First-principles data

CsRbBr$_{2}$F$_{2}$ (No. 107), K replacing Rb, site fraction 1/5 by WC → energy of substitution 0.1 eV
TaWSe4 (P-6m2), Mo substituting for W, 1 in 4 by PET-MAD-S 1.6 (machine-learned potential) (remark: doubtful: it includes the strain energy of another functional's geometry) → energy of substitution -0.4 eV
stannite copper zinc germanium sulfide (I-42m), Sn_Zn, 1 out of 4 by GGA-PBEsol → energy of substitution 1.9 eV
NaHgPO4 (Cmcm), As substituting for O (site 2 of 2), 1 in 16 by HSE (remark: doubtful: it includes the strain energy of another functional's geometry) → energy of substitution 5.1 eV
NbO (No. 221), Ce replacing Nb, site fraction 1/12 by HSE → energy of substitution 0.1 eV
RuFeIr$_{6}$ (No. 123), Co replacing Fe, site fraction 1/4 by r²SCAN → energy of substitution 0.5 eV
Ag$_{12}$Ga$_{3}$Sn (No. 123), Li replacing Ga (site 2 of 2), site fraction 1/6 by HSE → energy of substitution -0.7 eV
CuO (No. 87), Fe replacing Cu, site fraction 1/16 by HSE (remark: doubtful: the cells may be in different spin or electronic states, so their differences needn't come from the stated change) → energy of substitution -11.4 eV
Ge$_{2}$Sb$_{4}$SeTe$_{7}$ (No. 6), Br replacing Te (site 2 of 7), site fraction 1/14 by mBEEF (remark: doubtful: it includes the strain energy of another functional's geometry) → energy of substitution 0.0 eV
ZrSn3S6Se2 (P3m1), Te substituting for Se (next to 3 Zr), 1 in 6 by rVV10 → energy of substitution 0.8 eV
In5AlP4As2 (P-4m2), Sn substituting for In (next to 4 As), 1 in 20 by DFT-LDA (remark: doubtful: it includes the strain energy of another functional's geometry) → energy of substitution 0.9 eV
Ca$_{3}$InNSb$_{2}$ (No. 71), Te replacing Sb, site fraction 1/10 by mBEEF (remark: doubtful: it includes the strain energy of another functional's geometry) → energy of substitution -1.5 eV
Pd$_{2}$BiO$_{4}$ (No. 2), Pb replacing Pd (site 3 of 4), site fraction 1/8 by TM (remark: doubtful: it includes the strain energy of another functional's geometry) → energy of substitution -0.4 eV
rhombohedral In$_{2}$O$_{3}$, Ca replacing In, site fraction 1/16 by r2SCAN+rVV10 → energy of substitution -0.5 eV
MgHgSi2P4 (I-4), Ag substituting for Mg, 1 in 8 by PET-OMat-S (machine-learned potential) → energy of substitution 1.5 eV
Sc$_{4}$Ir$_{2}$Au (No. 166), Zn replacing Au, site fraction 1/4 by HSE → energy of substitution 0.9 eV